First-principles data

an unsupported (-111) nanosheet comprising 3 cationic layers of m-ZrO2 (P21/c) (clean slab) was studied in r2SCAN+rVV10 (remark: not checked against measurements; the k-mesh can miss a band edge), where its E_vac − E_CBM(bulk) averaged over both faces equals 3.01 eV. Within r2SCAN+rVV10, a free-standing (001) film of 6 cation layers cut from polar orthorhombic (Pca21) Hf0.5Zr0.5O2 (polar axis c, Hf and Zr in alternate planes, with 1 × (Cl⁻ added on the positive face and H⁺ added on the negative face) per 26 Å² cell) (remark: not checked against measurements; sensitive to the arrangement of H; the k-mesh can miss a band edge) is found to have a bulk-referenced electron affinity (positive polarization face) of 2.61 eV and a bulk-based EA of the negatively polarized surface of 2.19 eV. Within r2SCAN+rVV10, an unsupported 4-cation-layer (101) slab cleaved from ferroelectric o-HfO2 (Pca21) (c-axis polarization, per 36 Å² cell: 1 extra F⁻ on the positive side, 1 F in place of O on the negative side) (remark: not checked against measurements; the k-mesh can miss a band edge) is found to have a bulk-referenced electron affinity (positive polarization face) of 2.38 eV and a bulk-based EA of the negatively polarized surface of 3.08 eV.